## Al16Pt7Ti6 (Fm-3m), niobium-on-titanium substitution, 1 in 6
MACE-MPA-0 (machine-learned potential) results
substitution energy: 0.2 eV

## AgAl3Ni2(110) slab (P4/mmm), 6.1 Å film
DFT-PBEsol results
density of states within about 0.2 eV of the Fermi level: 0.371 states/eV per atom

## MoNi2Pt (I4/mmm), neutral missing molybdenum atom, 32-atom cell, from the pure elements
DFT-HSE06 results
remark: doubtful: it includes the strain energy of another functional's geometry
formation energy: 1.2 eV

## Bi2O10Se3 (C2/c), phosphorus-on-oxygen substitution (site 4 of 5), 1 in 20
DFT-HSE06 results
lattice constant a: 16.12 Å
lattice constant b: 7.938 Å
lattice constant c: 8.210 Å
mean distance from the doped site to its nearest neighbour: 2.264 Å
change in volume per atom: 4.374 %

## NbRu5Ta2Ti2(110) slab (P4/mmm), 8.6 Å film
MGGAC results
density of states within about 0.2 eV of the Fermi level: 0.629 states/eV per atom

## As2LaMg2(10-11) slab (P-3m1), 10.0 Å film
r2SCAN+SOC results
work function: 4.4 eV

## Ag3AsO4 (P-1), nitrogen-on-oxygen substitution (2-fold site), 1 in 16
PBEsol+D3(BJ) results
remark: doubtful: the moment doesn't fit the electron count, so bands are partly filled on this k-mesh
net spin moment of the cell: 0.859 μB
largest spin moment on one atom: 0.180 μB

## Ag2CoF6Pd(110) slab (P-1), 6.4 Å film
DFT-r2SCAN results
ionization energy: 6.9 eV

## AgInS2(100) slab (Pmn2_1), 4.1 Å film
DFT-r2SCAN results
surface energy: 0.3 J/m²

## SrMgAg2Ga2 (P-3m1)
PET-OMat-S (machine-learned potential) results
remark: without LO-TO splitting
highest zone-center phonon: 202 cm⁻¹

## hexagonal CdSe(10-10) slab, 3.7 Å film
HSE06@PBE results
computed band gap: 2.5 eV
observed: bulk CdSe (hexagonal, P63mc): band gap = 1.8 eV

## PtTaZn2(110) slab (P4mm), 6.0 Å film
vdW-DF3-opt1 results
remark: doubtful: it includes the strain energy of another functional's geometry
surface energy: 2.0 J/m²